{"formula": "ScNbO₄", "sg": "P2₁2₁2", "xc": "r2SCAN", "heat of formation [eV/atom]": -3.3}
{"formula": "GeTeSe", "sg": "P2₁/m", "xc": "rev-vdW-DF2", "heat of formation [eV/atom]": -0.1}
{"formula": "TiW₄Ir₃", "sg": "P6̄m2", "xc": "r2SCAN", "magnetic moment [Bohr magnetons per atom]": 0.0}
{"formula": "SrF₂", "sg": "P4/nmm", "xc": "HSE06", "calculated minimum direct band gap [eV]": 8.77}